First-principles data

Task: estimate the DD-RSH-CAM result for S on Sb's site in Al4Sb3As (space group P-43m) (an ordered alloy).
Answer: nearest-neighbor S-Al distance (charge state -1) 2.28 angstrom and off-center displacement of S (charge state -1) 0.63 angstrom